Computed values

Ba2ZrTiO6 (P4mm) / LDA / lowest zone-center optical phonon frequency (negative if imaginary): 91.11 1/cm
tetragonal rutile SnO2, uniaxial strain ∥ [001]: -3% / LDA / lowest zone-center optical phonon frequency (negative if imaginary): 42.81 1/cm
ordered HfSn0.5Si0.5O4 (I-4m2), -3% (001) biaxial strain / PBE / lowest zone-center optical phonon frequency (negative if imaginary): -61.74 1/cm / average electronic part of the relative permittivity: 4.316 / n∞ (orientational average): 2.078 / birefringence n∥ − n⊥ relative to the optic axis: 0.111
Sc2YAlN4 (P4/mmm) / PET-OMAD-S (machine-learned potential) / lowest zone-center optical phonon frequency (negative if imaginary): -186.9 1/cm
TiIrCoAl (P4mm) / PBEsol / lowest zone-center optical phonon frequency (negative if imaginary): 153.4 1/cm
B2AsSb (P-4m2) / LDA / lowest zone-center optical phonon frequency (negative if imaginary): 155.0 1/cm
GeMg2Se3 (P-3m1) / PET-OMat-S (machine-learned potential) / lowest zone-center optical phonon frequency (negative if imaginary): 54.36 1/cm
AgNi2Al3 (P2/m) / LDA / lowest zone-center optical phonon frequency (negative if imaginary): 110.5 1/cm
KGe2Br5 (I4/mcm) / PBEsol / lowest zone-center optical phonon frequency (negative if imaginary): -59.70 1/cm
Na2AuP (Cmcm), +1% axial strain along [001] at fixed cross-section / PBE / lowest zone-center optical phonon frequency (negative if imaginary): 18.28 1/cm
BN (P-6m2) / LDA / lowest zone-center optical phonon frequency (negative if imaginary): 52.78 1/cm
AlW (Cmmm) / LDA / lowest zone-center optical phonon frequency (negative if imaginary): 61.82 1/cm
Ge4S3Se (Cmmm) / PBE / lowest zone-center optical phonon frequency (negative if imaginary): -125.9 1/cm
WS2, sheet, +2% in-plane uniaxial strain perpendicular to the shortest lattice vector / PBEsol / lowest zone-center optical phonon frequency (negative if imaginary): 290.9 1/cm
PtNi3Ge4 (Pm) / PET-OMat-S (machine-learned potential) / lowest zone-center optical phonon frequency (negative if imaginary): 79.29 1/cm
ordered Sc0.5Al0.5N (P3m1) / SevenNet-0 (machine-learned potential) / lowest zone-center optical phonon frequency (negative if imaginary): 176.5 1/cm
SrTi2GeO6 (P4/mmm) / PBEsol / lowest zone-center optical phonon frequency (negative if imaginary): -200.3 1/cm
Ta4O5S5 (P-1) / SevenNet-0 (machine-learned potential) / lowest zone-center optical phonon frequency (negative if imaginary): -109.6 1/cm
Cs2ZnS2 (Ibam) / PET-OMat-S (machine-learned potential) / lowest zone-center optical phonon frequency (negative if imaginary): 36.93 1/cm
Ba2FeNbO6 (P4/mmm) / PET-OMat-S (machine-learned potential) (remark: not the ground state) / lowest zone-center optical phonon frequency (negative if imaginary): -104.3 1/cm
orthorhombic perovskite BaPbO3, uniaxial strain ∥ [100]: +0.5% / PBEsol / lowest zone-center optical phonon frequency (negative if imaginary): 54.78 1/cm
LaB6 (Pm-3m), at 8 GPa / LDA / lowest zone-center optical phonon frequency (negative if imaginary): 207.8 1/cm
PbGe2Se3 (P-3m1) / PBE / lowest zone-center optical phonon frequency (negative if imaginary): -71.43 1/cm
Sr2SbNbO6 (P4/mmm) / PET-OMat-S (machine-learned potential) / lowest zone-center optical phonon frequency (negative if imaginary): -102.6 1/cm